Relaxed structures from a DFT study of vanadium (V, which isn't a vacancy) on Al's site in LaAlO3 (R-3c)

They can include metastable forms and reference structures, such as a clean host or a free molecule. Learned potentials proposed many of the starting structures, and made any amorphous part.

A periodic cell (Al31La32O96V, charge +2), relaxed in HSE06:
160
Lattice="0 0 -13.0697 0 -12.3752 4.3566 -10.7172 6.1876 4.3566" pbc="T T T"
O -1.42 -0.625 -11.974
O -1.248 -7.116 -9.802
La -2.665 -4.64 -9.792
O -0.166 -4.642 -9.794
O -1.258 -2.183 -9.807
La -5.353 0.006 -9.795
O -2.83 -0.002 -9.8
La -0.067 -0.031 -9.827
O -1.438 -8.664 -7.625
La -5.353 -6.191 -7.615
O -2.5 -6.186 -7.622
La -0.003 -6.179 -7.631
O -4.107 -4.021 -7.633
O -1.42 -3.71 -7.617
O -5.19 -1.551 -7.625
La -8.038 -1.539 -7.614
La -2.69 -1.549 -7.616
O -6.789 0.618 -7.622
O -1.413 0.627 -7.622
O -4.105 0.918 -7.633
O -7.856 3.089 -7.628
La -5.351 3.082 -7.634
O -9.46 5.27 -7.609
Al -0.027 -9.267 -6.556
Al -8.036 4.611 -6.556
Al -2.68 -4.64 -6.535
Al -5.359 0 -6.535
Al -0.025 -0.016 -6.514
O -3.922 -9.908 -5.455
La -2.687 -7.727 -5.454
La -5.352 -3.09 -5.455
La -8.041 1.537 -5.454
O -5.533 1.557 -5.453
O -1.225 -10.204 -5.431
O -5.535 -7.737 -5.434
O -0.162 -7.746 -5.445
O -9.287 -5.561 -5.44
O -3.938 -5.563 -5.445
O -6.615 -5.263 -5.442
O -1.257 -5.269 -5.44
O -8.209 -3.098 -5.44
O -2.858 -3.095 -5.446
La -0.007 -3.107 -5.435
O -6.607 -0.926 -5.433
O -1.251 -0.935 -5.441
O -9.288 -0.629 -5.447
O -3.928 -0.617 -5.449
La -2.687 1.549 -5.438
O -9.285 3.732 -5.445
Al -2.676 -10.829 -4.357
Al -10.715 -6.186 -4.353
Al -5.361 -6.186 -4.353
Al 0.001 -6.19 -4.356
Al -8.038 -1.549 -4.353
Al -2.68 -1.546 -4.357
Al -10.715 3.097 -4.356
O -2.521 -9.282 -3.265
O -4.109 -7.103 -3.259
O -1.418 -6.829 -3.27
La -8.038 -4.64 -3.343
O -5.194 -4.637 -3.255
La -2.672 -4.642 -3.275
O -1.431 -2.476 -3.264
O -9.465 -2.177 -3.255
O -4.108 -2.158 -3.272
O -7.872 -0.004 -3.261
La -5.352 0.014 -3.278
O -2.501 0.002 -3.267
La -0.008 -0.003 -3.258
O -9.454 2.189 -3.267
O -4.103 2.176 -3.273
O -6.778 2.46 -3.266
O -10.533 4.666 -3.282
La -0.061 -9.238 -3.243
O -6.794 -6.795 -3.246
O -10.528 -4.64 -3.245
O -6.795 -2.484 -3.243
La -8.045 4.568 -3.243
Al -2.68 -7.734 -2.178
Al -5.334 -3.077 -2.199
Al 0 -3.093 -2.178
Al -8.038 1.547 -2.178
Al -2.68 1.547 -2.178
O -0.165 -10.831 -1.102
O -3.941 -8.638 -1.087
O -1.251 -8.365 -1.098
O -6.625 -8.335 -1.077
La -5.298 -6.23 -1.113
O -2.839 -6.186 -1.091
La -0.008 -6.175 -1.079
O -8.23 -6.146 -1.063
O -6.637 -4.055 -1.062
O -1.254 -4.011 -1.081
O -9.244 -3.721 -1.065
O -3.947 -3.72 -1.091
O -5.543 -1.571 -1.075
La -8.031 -1.473 -1.114
La -2.67 -1.544 -1.097
O -0.169 -1.542 -1.088
O -9.298 0.634 -1.091
O -3.939 0.617 -1.096
O -6.623 0.906 -1.09
O -8.205 3.099 -1.096
La -5.357 3.087 -1.082
Al -5.36 -9.277 0
V -8.038 -4.64 0
Al -2.683 -4.639 0
Al -5.361 -0.002 0
O -1.422 -9.905 1.088
O -5.197 -7.722 1.089
La -2.672 -7.741 1.097
O -6.833 -5.56 1.065
O -1.437 -5.56 1.099
O -4.134 -5.265 1.075
O -9.44 -5.225 1.062
O -7.846 -3.134 1.062
La -5.292 -3.062 1.114
O -2.529 -3.091 1.087
La -0.006 -3.099 1.082
O -9.451 -0.945 1.077
O -4.102 -0.91 1.094
O -6.791 -0.637 1.088
O -10.544 1.538 1.096
O -5.193 1.549 1.081
La -2.695 1.547 1.079
La -8.036 1.557 1.097
O -6.789 3.724 1.091
O -9.47 4.021 1.077
Al -5.332 -6.2 2.199
Al 0 -6.187 2.178
Al -8.04 -1.517 2.199
Al -2.68 -1.546 2.178
Al -5.359 3.094 2.178
O -9.281 -6.796 3.243
O -5.548 -4.64 3.245
O -9.282 -2.485 3.246
O -1.252 -11.447 3.277
O -2.859 -9.282 3.266
La -0.007 -9.276 3.258
O -6.612 -7.103 3.255
O -3.922 -6.805 3.269
La -8.038 -4.64 3.343
O -3.939 -2.468 3.261
O -6.617 -2.175 3.252
O -8.221 0.005 3.271
O -6.607 2.164 3.267
O -9.288 2.477 3.265
La -8.039 4.633 3.258
Al -8.038 -7.732 4.353
Al -2.68 -7.734 4.357
Al -10.716 -3.095 4.353
Al -5.361 -3.094 4.353
Al -8.038 1.547 4.357
O -4.111 -8.352 5.445
O -7.867 -6.182 5.44
O -9.461 -4.017 5.442
O -6.789 -3.72 5.44
O -10.541 -1.544 5.434
O -9.47 0.93 5.447
Al -8.038 -4.64 6.535

A periodic cell (Al31La32O96V, charge +1, net moment 1 μB), relaxed in HSE06:
160
Lattice="0 0 -13.0697 0 -12.3752 4.3566 -10.7172 6.1876 4.3566" pbc="T T T"
O -1.42 -0.632 -11.978
La -2.673 -4.639 -9.795
O -0.186 -4.634 -9.81
O -1.261 -2.163 -9.79
La -5.355 0.009 -9.796
O -2.85 0.011 -9.818
La -0.043 -0.017 -9.831
Al -5.356 -3.089 -8.707
O -9.462 5.236 -7.655
O -1.432 -8.678 -7.646
La -5.354 -6.191 -7.619
O -2.491 -6.196 -7.603
La -0.002 -6.181 -7.629
O -4.099 -4.034 -7.644
O -6.781 -3.724 -7.622
O -1.416 -3.714 -7.617
O -5.167 -1.562 -7.596
La -8.039 -1.542 -7.618
La -2.682 -1.547 -7.619
O -6.779 0.602 -7.64
O -1.405 0.614 -7.645
O -9.462 0.922 -7.622
O -4.095 0.913 -7.625
O -7.844 3.076 -7.611
La -5.354 3.085 -7.63
Al -0.018 -9.268 -6.548
Al -2.681 -4.635 -6.532
Al -5.356 -0.001 -6.531
Al -0.014 -0.009 -6.524
Al -8.041 4.621 -6.55
O -5.542 -7.724 -5.456
La -2.69 -7.727 -5.453
O -0.198 -7.71 -5.47
O -8.222 -3.087 -5.456
O -2.873 -3.077 -5.463
La -8.039 1.542 -5.452
O -5.543 1.56 -5.466
O -9.296 3.716 -5.457
O -1.251 -10.194 -5.444
O -3.936 -9.893 -5.433
O -3.943 -5.552 -5.441
O -6.622 -5.25 -5.425
O -1.266 -5.238 -5.419
La -5.359 -3.092 -5.449
La -0.002 -3.098 -5.441
O -6.611 -0.921 -5.434
O -1.254 -0.921 -5.447
O -9.291 -0.61 -5.435
O -3.933 -0.6 -5.425
Al -2.676 -10.827 -4.359
Al -5.363 -6.187 -4.352
Al -0.006 -6.18 -4.357
Al -8.042 -1.549 -4.353
Al -2.68 -1.546 -4.357
Al -10.715 3.096 -4.359
Al -5.354 3.088 -4.356
O -2.502 -9.291 -3.252
La -0.037 -9.242 -3.261
O -4.104 -7.121 -3.277
O -6.786 -6.816 -3.26
O -1.419 -6.825 -3.266
La -8.049 -4.65 -3.314
La -2.679 -4.642 -3.271
O -6.795 -2.499 -3.262
O -1.428 -2.492 -3.288
O -9.472 -2.172 -3.273
O -4.106 -2.171 -3.266
La -5.358 0.006 -3.272
La -0.001 0 -3.264
O -4.094 2.146 -3.294
O -9.452 2.169 -3.285
O -6.773 2.453 -3.265
La -8.032 4.592 -3.259
O -10.519 4.65 -3.267
O -10.53 -4.655 -3.247
O -5.186 -4.652 -3.236
O -7.861 -0.014 -3.247
O -2.487 -0.016 -3.25
Al -2.68 -7.734 -2.178
Al -5.346 -3.083 -2.189
Al -0.005 -3.091 -2.182
Al -8.039 1.548 -2.178
Al -2.679 1.543 -2.181
La -2.681 -10.825 -1.086
O -0.174 -10.815 -1.121
O -3.941 -8.642 -1.09
O -6.621 -8.339 -1.065
O -1.256 -8.347 -1.08
O -8.259 -6.186 -1.13
La -5.322 -6.226 -1.096
O -2.858 -6.177 -1.104
La -0.006 -6.177 -1.083
O -6.639 -4.036 -1.069
O -1.265 -4.006 -1.088
O -9.304 -3.657 -1.072
O -3.955 -3.706 -1.068
O -5.559 -1.555 -1.09
La -8.045 -1.497 -1.097
La -2.678 -1.545 -1.094
O -0.193 -1.53 -1.117
O -9.304 0.643 -1.092
O -3.944 0.622 -1.097
O -6.626 0.927 -1.072
O -8.216 3.11 -1.11
La -5.358 3.089 -1.084
V -8.038 -4.64 0
Al -2.684 -4.64 0.002
Al -5.363 -0.001 0.002
Al -0.004 -0.003 -0.006
O -1.417 -9.915 1.084
O -5.162 -7.757 1.113
La -2.67 -7.74 1.096
O -6.774 -5.623 1.072
O -1.424 -5.574 1.076
O -4.109 -5.274 1.088
O -9.438 -5.244 1.069
O -7.818 -3.094 1.13
La -5.317 -3.075 1.118
O -2.51 -3.103 1.104
La -0.005 -3.101 1.083
O -9.457 -0.941 1.065
O -4.099 -0.93 1.076
O -6.781 -0.62 1.1
O -10.534 1.535 1.11
O -5.175 1.542 1.097
La -2.687 1.547 1.082
La -8.038 1.554 1.095
O -6.786 3.705 1.079
O -9.466 4.017 1.078
Al -5.342 -6.199 2.192
Al 0 -6.187 2.179
Al -8.036 -1.525 2.193
Al -2.68 -1.546 2.178
Al -5.36 3.095 2.178
O -2.869 -9.271 3.246
O -5.547 -4.625 3.247
O -1.261 -11.434 3.287
La -0.006 -9.277 3.262
O -6.605 -7.107 3.273
O -1.255 -7.108 3.267
O -9.283 -6.781 3.262
O -3.928 -6.789 3.289
La -8.028 -4.63 3.314
O -9.291 -2.464 3.26
O -3.94 -2.46 3.265
O -6.615 -2.141 3.299
O -8.234 0.019 3.255
O -6.615 2.173 3.265
O -9.298 2.493 3.283
La -8.039 4.637 3.261
Al -8.035 -7.731 4.353
Al -2.68 -7.734 4.357
Al -10.714 -3.093 4.352
Al -8.039 1.548 4.357
O -4.105 -8.36 5.446
O -9.455 -4.029 5.425
O -7.855 -6.193 5.456
O -10.535 -1.556 5.456
Al -8.039 -4.64 6.535
O -9.296 -5.556 7.622

A periodic cell (Al31La32O96V, net moment 2 μB), relaxed in HSE06:
160
Lattice="0 0 -13.0697 0 -12.3752 4.3566 -10.7172 6.1876 4.3566" pbc="T T T"
O -1.427 -0.614 -11.975
O -0.194 -4.655 -9.787
O -1.254 -2.171 -9.805
La -5.355 0.003 -9.799
O -2.858 -0.003 -9.798
La -0.017 -0.011 -9.802
Al -0.003 -3.099 -8.715
Al -2.682 1.547 -8.712
O -1.442 -8.671 -7.625
O -4.115 -8.334 -7.619
O -2.487 -6.183 -7.63
La -0.003 -6.18 -7.628
O -4.108 -4.024 -7.629
O -6.788 -3.708 -7.62
O -1.43 -3.704 -7.616
La -2.684 -1.55 -7.621
O -5.17 -1.547 -7.62
O -6.795 0.612 -7.622
O -1.456 0.611 -7.608
O -9.474 0.947 -7.619
O -4.121 0.939 -7.628
O -7.84 3.095 -7.635
O -9.47 5.241 -7.643
Al -0.013 -9.266 -6.547
Al -2.681 -4.64 -6.536
Al -5.359 0 -6.535
Al -0.019 -0.007 -6.521
Al -8.042 4.621 -6.546
O -3.925 -9.899 -5.452
O -0.204 -7.718 -5.454
O -3.931 -5.584 -5.462
O -9.28 -0.616 -5.46
La -8.036 1.539 -5.452
O -9.295 3.675 -5.465
O -1.245 -10.217 -5.442
La -8.039 -7.731 -5.445
O -5.545 -7.742 -5.433
La -2.686 -7.732 -5.449
O -6.612 -5.263 -5.448
O -1.255 -5.247 -5.439
O -8.217 -3.099 -5.439
La -5.362 -3.094 -5.448
O -2.875 -3.097 -5.441
La -0.001 -3.097 -5.442
O -1.248 -0.95 -5.447
O -6.606 -0.933 -5.446
O -3.923 -0.611 -5.448
O -5.542 1.543 -5.443
La -2.683 1.549 -5.444
Al -5.358 -6.185 -4.358
Al -0.005 -6.182 -4.358
Al -8.04 -1.544 -4.36
Al -2.68 -1.546 -4.357
Al -5.355 3.09 -4.356
La -5.355 -9.28 -3.269
O -2.5 -9.276 -3.273
La -0.012 -9.266 -3.268
O -4.109 -7.111 -3.264
O -6.786 -6.791 -3.257
O -1.429 -6.802 -3.262
O -10.53 -4.64 -3.269
La -8.037 -4.634 -3.273
O -5.157 -4.625 -3.298
La -2.677 -4.641 -3.27
O -6.793 -2.469 -3.265
O -1.436 -2.481 -3.265
O -9.485 -2.144 -3.287
O -4.112 -2.142 -3.267
O -7.86 0.006 -3.273
La -5.359 0.005 -3.271
O -2.485 0.005 -3.273
O -9.465 2.173 -3.265
O -4.105 2.155 -3.274
O -6.784 2.474 -3.262
O -10.535 4.643 -3.28
La -8.044 4.607 -3.261
Al -2.68 -7.734 -2.178
Al -5.341 -3.085 -2.192
Al -0.001 -3.092 -2.178
Al -8.039 1.548 -2.178
O -0.203 -10.842 -1.059
O -3.931 -8.666 -1.095
O -6.607 -8.358 -1.085
O -1.251 -8.357 -1.093
O -8.266 -6.255 -1.104
La -5.348 -6.202 -1.088
O -2.86 -6.191 -1.084
La -0.005 -6.187 -1.088
O -6.548 -4.032 -1.131
O -1.239 -4.031 -1.085
O -3.904 -3.703 -1.106
O -9.305 -3.643 -1.123
La -8.033 -1.511 -1.096
O -5.542 -1.548 -1.077
La -2.676 -1.542 -1.093
O -0.19 -1.546 -1.093
O -9.293 0.621 -1.095
O -3.93 0.612 -1.097
O -6.612 0.923 -1.092
O -8.217 3.09 -1.084
La -5.357 3.088 -1.085
Al -0.002 -9.282 0.001
V -8.039 -4.64 0
Al -2.678 -4.639 -0.002
Al -5.357 0.007 0.002
Al 0.001 -0.001 -0.001
Al -8.037 4.64 0.004
O -1.429 -9.883 1.105
O -5.156 -7.75 1.097
La -2.674 -7.735 1.092
O -6.772 -5.637 1.123
O -1.435 -5.568 1.095
O -4.115 -5.25 1.085
O -9.529 -5.247 1.131
La -5.343 -3.081 1.088
O -2.502 -3.089 1.084
La -0.005 -3.095 1.086
O -7.811 -3.025 1.104
O -9.47 -0.922 1.085
O -4.106 -0.921 1.091
O -6.782 -0.579 1.109
La -2.68 1.545 1.089
O -10.535 1.552 1.087
La -8.041 1.556 1.095
O -5.166 1.563 1.074
O -6.797 3.711 1.104
O -9.472 4.029 1.09
Al -2.679 -10.827 2.179
Al -5.347 -6.202 2.19
Al -0.001 -6.188 2.177
Al -8.035 -1.525 2.189
Al -2.68 -1.546 2.178
O -1.252 -11.443 3.272
O -2.873 -9.284 3.273
O -6.592 -7.136 3.287
O -1.245 -7.133 3.262
O -9.284 -6.811 3.265
O -3.918 -6.796 3.268
La -8.04 -4.646 3.273
O -5.547 -4.639 3.269
La -2.68 -4.637 3.268
O -9.291 -2.489 3.257
O -3.932 -2.478 3.261
O -6.607 -2.145 3.286
O -8.237 0.001 3.278
O -6.603 2.149 3.262
O -9.282 2.484 3.265
Al -2.68 -7.734 4.356
Al -5.361 -3.091 4.357
Al -8.039 1.548 4.356
La -10.716 -6.186 5.448
O -7.86 -6.181 5.439
La -5.361 -6.185 5.447
O -9.466 -4.017 5.448
O -10.532 -1.537 5.432
La -8.039 -1.548 5.445
Al -5.359 -9.28 6.536
Al -8.039 -4.64 6.535
O -9.289 -5.572 7.619
La -10.716 -3.095 7.622

A periodic cell (Al31La32O96V, charge +2), relaxed in DD-r2SCAN (22.6% exact exchange):
160
Lattice="0 0 -13.0462 0 -12.3347 4.3487 -10.6821 6.1673 4.3487" pbc="T T T"
O -1.398 -0.657 -11.953
O -1.264 -7.058 -9.783
La -2.657 -4.626 -9.775
O -0.128 -4.625 -9.779
O -1.272 -2.205 -9.787
La -5.338 0.007 -9.777
O -2.786 -0.001 -9.783
La -0.066 -0.032 -9.809
Al -2.668 1.541 -8.697
O -1.412 -8.6 -7.612
La -5.335 -6.172 -7.601
O -2.533 -6.167 -7.608
La -0.005 -6.16 -7.617
O -4.075 -3.975 -7.618
O -1.397 -3.732 -7.605
La -8.012 -1.534 -7.6
O -5.212 -1.546 -7.611
La -2.682 -1.545 -7.603
O -6.746 0.65 -7.608
O -1.388 0.658 -7.609
O -4.071 0.882 -7.617
O -7.871 3.079 -7.613
La -5.336 3.072 -7.619
O -9.409 5.287 -7.595
Al -0.027 -9.237 -6.544
Al -2.671 -4.625 -6.523
Al -5.342 0 -6.523
Al -0.026 -0.016 -6.502
Al -8.011 4.596 -6.544
O -1.242 -10.138 -5.423
O -3.93 -9.909 -5.443
O -5.478 -7.711 -5.426
La -2.68 -7.702 -5.442
O -0.123 -7.721 -5.435
O -9.277 -5.509 -5.43
O -3.944 -5.511 -5.433
O -6.613 -5.28 -5.432
O -1.271 -5.285 -5.431
O -8.144 -3.088 -5.431
La -5.334 -3.08 -5.445
O -2.809 -3.085 -5.436
La -0.008 -3.095 -5.426
O -6.606 -0.889 -5.424
O -1.268 -0.896 -5.431
O -9.278 -0.66 -5.436
O -3.936 -0.65 -5.438
La -8.014 1.531 -5.442
La -2.679 1.542 -5.428
O -5.476 1.551 -5.442
O -9.275 3.754 -5.434
Al -10.681 -6.166 -4.345
Al -5.344 -6.166 -4.345
Al 0 -6.17 -4.348
Al -8.012 -1.544 -4.345
Al -2.671 -1.542 -4.348
Al -10.68 3.086 -4.348
O -2.547 -9.252 -3.259
O -4.075 -7.048 -3.254
O -1.396 -6.839 -3.263
La -8.012 -4.625 -3.336
La -2.663 -4.625 -3.268
O -1.406 -2.434 -3.258
O -4.074 -2.187 -3.266
O -7.884 -0.004 -3.255
La -5.334 0.012 -3.27
O -2.533 0.001 -3.261
La -0.008 -0.003 -3.252
O -9.405 2.212 -3.261
O -4.072 2.202 -3.265
O -6.74 2.421 -3.26
O -10.537 4.648 -3.272
La -0.061 -9.21 -3.237
O -6.753 -6.808 -3.241
O -10.533 -4.626 -3.239
O -5.217 -4.623 -3.248
O -6.753 -2.443 -3.238
O -9.413 -2.205 -3.249
La -8.017 4.553 -3.237
Al -2.671 -7.709 -2.174
Al -5.316 -3.067 -2.195
Al -0.001 -3.083 -2.174
Al -8.012 1.542 -2.174
Al -2.671 1.542 -2.174
O -0.125 -10.795 -1.1
O -3.946 -8.579 -1.085
O -1.267 -8.37 -1.094
O -6.622 -8.342 -1.077
La -5.281 -6.208 -1.111
O -2.795 -6.166 -1.089
La -0.007 -6.155 -1.078
O -8.162 -6.128 -1.061
O -6.634 -4.005 -1.06
O -1.271 -3.966 -1.08
O -9.237 -3.743 -1.062
O -3.954 -3.742 -1.088
O -5.487 -1.564 -1.075
La -8.007 -1.469 -1.111
La -2.661 -1.538 -1.094
O -0.13 -1.538 -1.086
O -3.945 0.649 -1.092
O -9.285 0.662 -1.088
O -6.619 0.872 -1.087
O -8.14 3.088 -1.093
La -5.338 3.077 -1.08
Al -5.343 -9.248 0
V -8.012 -4.625 0
Al -2.674 -4.625 0.001
Al -5.344 -0.002 0
O -1.398 -9.907 1.086
O -5.22 -7.697 1.087
La -2.663 -7.716 1.094
O -6.788 -5.508 1.063
O -1.413 -5.51 1.095
O -4.1 -5.28 1.075
O -9.39 -5.246 1.061
O -7.862 -3.123 1.062
La -5.276 -3.052 1.112
O -2.557 -3.082 1.087
La -0.005 -3.09 1.081
O -9.403 -0.909 1.078
O -4.071 -0.878 1.091
O -6.75 -0.67 1.086
O -10.548 1.533 1.094
O -5.214 1.542 1.082
La -2.685 1.543 1.078
La -8.01 1.553 1.094
O -6.747 3.744 1.088
O -9.419 3.973 1.077
Al -5.315 -6.181 2.196
Al 0 -6.167 2.175
Al -8.013 -1.512 2.196
Al -2.671 -1.542 2.175
Al -5.342 3.084 2.175
O -6.611 -7.045 3.25
O -9.271 -6.808 3.239
O -5.491 -4.625 3.24
O -9.272 -2.443 3.242
O -6.616 -2.203 3.247
O -1.268 -11.444 3.271
O -2.809 -9.251 3.26
La -0.007 -9.246 3.253
O -3.93 -6.818 3.264
La -8.012 -4.625 3.337
O -3.944 -2.427 3.257
O -8.153 0.005 3.265
O -6.606 2.193 3.262
O -9.278 2.434 3.26
La -8.013 4.618 3.253
Al -8.012 -7.707 4.346
Al -2.671 -7.709 4.349
Al -10.681 -3.085 4.346
Al -5.344 -3.084 4.346
Al -8.012 1.542 4.349
O -4.078 -8.36 5.436
O -7.881 -6.163 5.432
O -9.411 -3.971 5.433
O -6.747 -3.742 5.431
O -10.546 -1.54 5.427
O -9.419 0.891 5.437
Al -8.012 -4.625 6.524

A periodic cell (Al31La32O96V, charge +1, net moment 1 μB), relaxed in DD-r2SCAN (22.6% exact exchange):
160
Lattice="0 0 -13.0462 0 -12.3347 4.3487 -10.6821 6.1673 4.3487" pbc="T T T"
La -2.664 -4.626 -9.778
O -0.148 -4.616 -9.797
O -1.275 -2.183 -9.769
La -5.338 0.008 -9.779
O -2.806 0.013 -9.803
La -0.041 -0.018 -9.813
Al -5.339 -3.08 -8.691
O -1.407 -8.619 -7.634
La -5.336 -6.171 -7.604
O -2.52 -6.179 -7.586
La -0.003 -6.162 -7.615
O -4.067 -3.99 -7.63
O -1.393 -3.737 -7.605
O -5.187 -1.559 -7.581
La -8.012 -1.537 -7.604
La -2.674 -1.543 -7.606
O -6.737 0.631 -7.628
O -1.381 0.642 -7.634
O -9.412 0.883 -7.609
O -4.062 0.876 -7.611
O -7.856 3.063 -7.594
La -5.338 3.075 -7.615
O -9.413 5.25 -7.642
Al -0.019 -9.238 -6.537
Al -2.672 -4.621 -6.52
Al -5.338 -0.002 -6.519
Al -0.014 -0.009 -6.512
Al -8.015 4.604 -6.538
O -5.487 -7.697 -5.45
O -0.16 -7.684 -5.462
O -2.825 -3.066 -5.456
O -5.488 1.556 -5.458
O -1.268 -10.126 -5.435
O -3.943 -9.891 -5.419
La -2.681 -7.703 -5.441
O -3.948 -5.5 -5.43
O -6.619 -5.264 -5.413
O -1.279 -5.252 -5.409
O -8.159 -3.075 -5.449
La -5.34 -3.082 -5.438
La -0.003 -3.088 -5.432
O -6.61 -0.884 -5.424
O -1.27 -0.883 -5.436
O -9.281 -0.638 -5.422
O -3.94 -0.63 -5.413
La -8.013 1.535 -5.441
La -2.673 1.543 -5.433
O -9.284 3.738 -5.445
Al -2.667 -10.792 -4.35
Al -10.679 3.085 -4.351
Al -5.345 -6.168 -4.344
Al -0.006 -6.161 -4.349
Al -8.015 -1.544 -4.345
Al -2.671 -1.542 -4.348
Al -5.337 3.077 -4.347
La -0.037 -9.213 -3.253
O -4.071 -7.069 -3.273
O -6.744 -6.83 -3.256
O -1.396 -6.836 -3.261
La -8.023 -4.634 -3.308
La -2.67 -4.626 -3.264
O -6.753 -2.461 -3.259
O -1.403 -2.453 -3.284
O -9.421 -2.201 -3.266
O -4.073 -2.2 -3.261
La -5.339 0.004 -3.265
La -0.002 -0.001 -3.258
O -9.402 2.189 -3.28
O -4.063 2.169 -3.288
O -6.734 2.412 -3.26
O -10.52 4.631 -3.256
La -8.005 4.577 -3.253
O -2.528 -9.263 -3.243
O -10.533 -4.642 -3.239
O -5.206 -4.64 -3.227
O -7.871 -0.016 -3.238
O -2.517 -0.018 -3.241
Al -2.671 -7.709 -2.174
Al -5.328 -3.074 -2.185
Al -0.004 -3.082 -2.177
Al -8.012 1.542 -2.174
Al -2.671 1.537 -2.177
O -0.136 -10.778 -1.121
O -3.946 -8.582 -1.087
O -6.616 -8.344 -1.062
O -1.271 -8.349 -1.075
O -8.191 -6.167 -1.13
La -5.305 -6.205 -1.095
O -2.815 -6.155 -1.105
La -0.005 -6.158 -1.081
O -6.634 -3.987 -1.067
O -1.281 -3.959 -1.086
O -9.295 -3.679 -1.071
O -3.961 -3.725 -1.063
La -8.02 -1.493 -1.095
O -5.504 -1.547 -1.092
La -2.668 -1.541 -1.09
O -0.155 -1.525 -1.116
O -9.29 0.672 -1.088
O -3.949 0.654 -1.092
O -6.622 0.895 -1.068
O -8.154 3.1 -1.11
La -5.339 3.079 -1.081
V -8.012 -4.625 0
Al -2.675 -4.626 0.002
Al -5.345 -0.001 0.003
Al -0.004 -0.003 -0.006
O -1.394 -9.918 1.082
O -5.183 -7.734 1.114
La -2.662 -7.715 1.093
O -6.73 -5.571 1.071
O -1.4 -5.527 1.071
O -9.39 -5.264 1.068
O -4.075 -5.292 1.087
O -7.834 -3.084 1.131
La -5.301 -3.065 1.116
O -2.536 -3.096 1.106
La -0.004 -3.092 1.082
O -9.408 -0.907 1.063
O -4.068 -0.9 1.072
O -6.74 -0.654 1.097
O -1.397 -0.665 1.088
O -10.537 1.528 1.11
La -8.012 1.549 1.093
O -5.194 1.533 1.1
La -2.678 1.542 1.081
O -6.744 3.722 1.074
O -9.415 3.968 1.076
Al -5.324 -6.18 2.189
Al 0 -6.167 2.175
Al -8.01 -1.52 2.19
Al -2.671 -1.542 2.175
Al -5.342 3.084 2.174
O -2.822 -9.239 3.238
O -5.492 -4.608 3.24
O -8.168 0.021 3.246
O -1.276 -11.428 3.282
La -0.006 -9.247 3.256
O -6.604 -7.05 3.267
O -1.271 -7.049 3.263
O -9.272 -6.79 3.26
O -3.935 -6.799 3.286
La -8.001 -4.616 3.309
O -9.281 -2.421 3.257
O -3.945 -2.418 3.261
O -6.612 -2.166 3.294
O -6.613 2.201 3.261
O -9.287 2.453 3.28
La -8.012 4.621 3.256
Al -8.009 -7.706 4.346
Al -2.671 -7.709 4.349
Al -10.679 -3.083 4.345
Al -8.012 1.542 4.349
O -4.072 -8.369 5.436
O -9.405 -3.987 5.414
O -6.74 -3.747 5.437
O -7.866 -6.176 5.45
O -10.537 -1.554 5.451
Al -8.012 -4.625 6.523
O -9.285 -5.504 7.61
